Crystal & Case & Functional & Remark & Segregation energy from a substitutional site in bulk NiAl (negative if bound) [eV] \\
\hline
Cl substituting for Al at the Σ5 (210)[001] symmetric tilt grain boundary in CsCl-type NiAl & substituting on the most compressed Al site, one solute atom per 0.73 nm² & r2SCAN & not checked against measurements & -0.30 \\